At the r²SCAN with HSE06 band edges level, Ce on Zn's site in ZnBe3Se4 (P-43m) shows a (+2/+1) CTL above the VBM of 0.40 eV, a (+2/+1) CTL below the CBM of 3.16 eV, a (+1/0) CTL above the VBM of 2.85 eV, a (+1/0) CTL below the CBM of 0.71 eV, a (0/-1) CTL above the VBM of 3.51 eV and a (0/-1) CTL below the CBM of 0.05 eV.
At the HSE06 level, v_{Hg} in ordered Hg0.25Cd0.75S (#215) (remark: further charges may be stable) shows a (+4/+2) CTL above the VBM of 0.24 eV, a (+4/+2) CTL below the CBM of 1.43 eV, a (+2/0) CTL above the VBM of 0.73 eV, a (+2/0) CTL below the CBM of 0.93 eV, a (0/-2) CTL above the VBM of 0.84 eV and a (0/-2) CTL below the CBM of 0.82 eV.
At the HSE06 level, Ba_{Cs} in CsSbH2Cl8 (#2) (remark: further charges may be stable) shows a (+1/0) CTL above the VBM of 2.62 eV, a (+1/0) CTL below the CBM of 0.78 eV, a (0/-1) CTL above the VBM of 2.97 eV and a (0/-1) CTL below the CBM of 0.42 eV.
According to HSE06, v_{Ca} in tilasite (CaMg(AsO4)F) (remark: further charges may be stable) has a (+3/+1) CTL above the VBM of 0.82 eV, a (+3/+1) CTL below the CBM of 5.50 eV, a (+1/-2) CTL above the VBM of 1.49 eV and a (+1/-2) CTL below the CBM of 4.82 eV.
At the r²SCAN with HSE06 band edges level, Va_{V} in Ta9VO25 (#82) (remark: further charges may be stable) shows a (+3/+2) CTL above the VBM of 1.36 eV, a (+3/+2) CTL below the CBM of 2.68 eV, a (+2/-1) CTL above the VBM of 2.10 eV, a (+2/-1) CTL below the CBM of 1.95 eV, a (-1/-5) CTL above the VBM of 2.41 eV and a (-1/-5) CTL below the CBM of 1.64 eV.
According to DD-RSH-CAM, v_{S} in IrPS (#198) has a (+2/+1) CTL above the VBM of 0.66 eV, a (+2/+1) CTL below the CBM of 1.86 eV, a (+1/0) CTL above the VBM of 0.80 eV, a (+1/0) CTL below the CBM of 1.72 eV, a (0/-1) CTL above the VBM of 2.00 eV and a (0/-1) CTL below the CBM of 0.52 eV.
At the DD-RSH-CAM level, v_{O} in CaSc2O4 (#63) (on the 4c site with fractional coordinates (0, 0.45, 0.25)) (remark: further charges may be stable) shows a (+2/+1) CTL above the VBM of 3.78 eV, a (+2/+1) CTL below the CBM of 2.13 eV, a (+1/0) CTL above the VBM of 5.26 eV and a (+1/0) CTL below the CBM of 0.65 eV.
According to HSE06, Tb_{Cd} in Cd5OS4 (#119) (4e (0, 0, 0.22)) (remark: 4f levels left out) has a (+1/0) CTL above the VBM of 1.72 eV and a (+1/0) CTL below the CBM of 0.02 eV.
At the HSE06 level, v_{S} in CuGaTeS (#9) (remark: further charges may be stable) shows a (+2/0) CTL above the VBM of 0.13 eV, a (+2/0) CTL below the CBM of 1.49 eV, a (0/-2) CTL above the VBM of 1.08 eV and a (0/-2) CTL below the CBM of 0.55 eV.
According to r²SCAN+rVV10 with HSE06 band edges, N_{Se} in MgZnTeSe (#160) has a (0/-1) CTL above the VBM of 0.11 eV and a (0/-1) CTL below the CBM of 2.43 eV.
According to DD-RSH-CAM, interstitial Mg in SrMgSi (Pnma) (remark: further charges may be stable) has a (+2/+1) CTL above the VBM of 0.24 eV, a (+2/+1) CTL below the CBM of 0.03 eV, a (+1/0) CTL above the VBM of 0.27 eV and a (+1/0) CTL below the CBM of 0.00 eV.
At the DD-RSH-CAM level, v_{S} in Cu2BeSiS4 (#121) shows a (+2/0) CTL above the VBM of 0.22 eV, a (+2/0) CTL below the CBM of 3.07 eV, a (0/-1) CTL above the VBM of 2.33 eV, a (0/-1) CTL below the CBM of 0.96 eV, a (-1/-2) CTL above the VBM of 2.51 eV and a (-1/-2) CTL below the CBM of 0.77 eV.
According to r²SCAN with HSE06 band edges, v_{S} in La3BeAlS7 (#173) (on the 6c site with fractional coordinates (0.11, 0.59, 0.28)) (remark: further charges may be stable) has a (+2/+1) CTL above the VBM of 2.25 eV, a (+2/+1) CTL below the CBM of 0.76 eV, a (+1/0) CTL above the VBM of 2.71 eV and a (+1/0) CTL below the CBM of 0.30 eV.
At the HSE06 level, the Lu_{Hf}–Si_{Hf} complex in monoclinic HfO2 (remark: some electrons of Lu_Hf–Si_Hf(-2) may be the host's own; some electrons of Lu_Hf–Si_Hf(-3) may be the host's own) shows a (-2/-3) CTL above the VBM of 5.25 eV and a (-2/-3) CTL below the CBM of 0.44 eV.
At the DD-RSH-CAM level, W_{Ta} in Na2Ta4O11 (#167) (crystallographic site 6b, atomic coordinates (0, 0, 0)) shows a (+1/0) CTL above the VBM of 4.26 eV, a (+1/0) CTL below the CBM of 1.94 eV, a (0/-1) CTL above the VBM of 4.77 eV, a (0/-1) CTL below the CBM of 1.43 eV, a (-1/-2) CTL above the VBM of 5.19 eV and a (-1/-2) CTL below the CBM of 1.01 eV.
At the DD-RSH-CAM level, La_{Hg} in Ag4HgGe2S7 (#9) shows a (+1/-1) CTL above the VBM of 1.92 eV and a (+1/-1) CTL below the CBM of 0.12 eV.